| compound | symmetry | case | method | remark | result |
|---|---|---|---|---|---|
| SiH2I adsorbed at Ni/Si-terminated NiSi(111) with 1.9 nm⁻² of pre-adsorbed Me-amd | - | 1.54 nm² cell, Me-amd: N,N'-dimethylacetamidinate | rev-vdW-DF2 | the layer rearranges into a higher form than its reference, and a lower one may exist; the search may have missed a lower arrangement of the layer | net Bader charge of the adsorbate -0.31 e; Δφ on adsorption 0.34 eV; highest harmonic vibrational frequency of the adsorbate 2132 cm^-1 |
| V at an Ta site in a-Cu50Ta50 | - | sample mean, one value per site | PBEsol on r²SCAN geometries | the same calculation in r2SCAN missed its lab check; a learned potential made the glass; only 2 sites gave a value; sites were chosen for an easy hop of the host's atom | activation energy of the vacancy hop relative to that of Ta itself (difference in barriers minus vacancy binding) 0.42 eV |
| molybdenum phosphide | P-6m2, hexagonal | Ta dopant on a Mo site (Ta_Mo), chemical-potential range limited by precipitation of the pure elements or by vacancies forming spontaneously, without other compounds as competing phases | optB86b-vdW on r²SCAN geometries | not checked against measurements | heat of solution of bulk tantalum at the Mo-rich limit -0.33 eV; heat of solution of bulk tantalum at the P-rich limit -1.70 eV |
| amorphous Ga2O3 (a-Ga2O3) | - | O atom (bonded to 3 Ga; 2.83 Å from the defect) at an O vacancy holding one H (charge +1; as H on metal; the missing O was bonded to 3 Ga; nearest metals Ga at 1.7 Å, Ga at 2.1 Å, Ga at 2.3 Å, Ga at 3.3 Å and Ga at 3.3 Å) | DFT-r2SCAN | such values missed their lab check; a learned potential made the glass | ¹⁷O NMR quadrupolar coupling parameter C_Q 6.16 MHz; η (EFG) 0.33 |
| Sn on Ga's site near the interface of amorphous SiO2 on β-Ga2O3(-201) | - | interface 1, 2.6 Å deep in β-Ga2O3 | DFT-HSE06 | one site in one model; shallow levels aren't counted | stable charge across the gap of β-Ga2O3 1 e |
| amorphous In-Zn-O with In:Zn = 1:2 | - | In atom (bonded to 5 O; 3.36 Å from the defect) at an O vacancy (charge +2; the missing O was bonded to 2 In and 2 Zn; nearest metals Zn at 2.2 Å, In at 2.5 Å, In at 2.6 Å, Zn at 2.7 Å and Zn at 3.1 Å) | LAK on r²SCAN geometries | such values missed their lab check, which had only other elements; a learned potential made the glass | indium-115 quadrupolar coupling C_Q -138 MHz |
| interstitial H in amorphous In-Ti oxide (In:Ti = 5:1) | - | mean over samples | HSE06 (relaxed in HSE06) + transition-state theory with r²SCAN prefactors | a learned potential made the glass; the activation energy is too high, to judge by measurements on In-Ga-Zn oxides | log D (base 10, D in cm²/s) at 100 °C with EF pinned at the CBM and trapping in the -1 charge state -18.4; log D (base 10, D in cm²/s) at 200 °C with EF pinned at the CBM and trapping in the -1 charge state -14.7; log D (base 10, D in cm²/s) at 300 °C with EF pinned at the CBM and trapping in the -1 charge state -12.4; log D (base 10, D in cm²/s) at 400 °C with EF pinned at the CBM and trapping in the -1 charge state -10.7 |
| atomic Cl adsorbed on Si-terminated TaSi2(10-12) precovered with 5.9 Si per nm² | - | 1.53 nm² cell | optB88-vdW//rev-vdW-DF2 | the same calculation in rev-vdW-DF2 missed its lab check on clean surfaces; the search may have missed a lower arrangement of the layer | energy of adsorption (negative = exothermic) -3.40 eV; ΔΔE_ads vs. clean surface (positive = weaker binding) 0.17 eV |
| gas-phase dissociative electron attachment e⁻ + Se(OiPr)2 → Se(OiPr)⁻ + OiPr | - | - | PBE0-D3(BJ)//ωB97X-D3(BJ) | not checked against measurements | thermochemical threshold Eth(0 K) 0.61 eV |
| polar orthorhombic (Pca21) ZrO2 with Ba on 6.25% of the cation sites and Ta on 12.5% of the cation sites | - | stress-free, one quasi-random Zr26Ta4Ba2O64 cell, uniform polarization reversal through the tetragonal structure | r²SCAN+rVV10 | - | average anion displacement relative to the cations 0.593 Å; effective anion charge averaged over the switching path -1.93 e |
| gaseous SnO | - | name: tin monoxide | binary-encounter-Bethe (BEB) theory on Hartree-Fock orbitals with an ωB97M-V threshold | not checked against measurements; its ionization threshold is unsure | ionization rate constant Kiz for Maxwellian electrons at Te = 2 eV 2.8e-16 m³/s; ionization rate constant Kiz for Maxwellian electrons at Te = 3 eV 2e-15 m³/s |
| free-standing rutile (P42/mnm) GeO2(110) slab with 4 cation layers | - | 2×1 in-plane cell, uptake of 4 HF per face per 36 Å² | r²SCAN+rVV10 | not checked against measurements | effective coordination number in cation layer 1 from the surface, averaged over both faces 6.0; effective coordination number in cation layer 2 from the surface, averaged over both faces 6.0 |
| amorphous InGaZnO4 of low density (5.24 g/cm³) | - | O atom (neighbours Ga at 1.84 Å (which has 3 O), Ga at 1.85 Å (4 O), Zn at 2.13 Å (4 O); 3.4 Å from the defect) at an O vacancy holding one H (charge 0; as H on metal; the missing O was bonded to 2 Ga and 1 Zn; nearest metals Zn at 1.6 Å, Ga at 1.9 Å, Ga at 2.7 Å, Zn at 2.8 Å and Zn at 3.6 Å) | DFT-r2SCAN | not checked against measurements; a learned potential made the glass; this form is never the stable one in HSE06 | isotropic component of the ¹⁷O hyperfine tensor -40.3 MHz; principal ¹⁷O hyperfine coupling constant of smallest magnitude -28.9 MHz; ¹⁷O hyperfine coupling Ayy (intermediate-magnitude principal value) -29.1 MHz; ¹⁷O hyperfine tensor eigenvalue of greatest magnitude -63.0 MHz |
| Ir | Fm-3m | dissolved K | RPBE on r²SCAN geometries | the same calculation in r2SCAN missed its lab check on differences between solutes | equilibrium activation enthalpy of vacancy-assisted diffusion, with its most stable site as the zero of energy 3.11 eV |
| silicon | - | pair made of substitutional Pt and C at an interstitial site (Pt_Si–C_i), total magnetization (μB): 0 for q = 0, 1 for q = -1, metastable minimum for q = 0 | DFT-r2SCAN | the same atoms are lower as another defect; a lower electronic state was found; the carrier changes its orbital on the way; other motions may carry the capture; such barriers missed their lab check, and real ones can be far lower | hole capture barrier from Marcus theory (initial charge state -1) 0.01 eV |
| ligand-exchange pathway from WHCl4 + BH3 to WH2Cl3 + BH2Cl in the gas phase | - | - | PW6B95-D3(BJ)//ωB97X-D3(BJ) | not checked against measurements; a structure keeps a stray imaginary mode; strong spin-orbit coupling is left out | ΔHr(T = 298 K) -19.5 kJ/mol |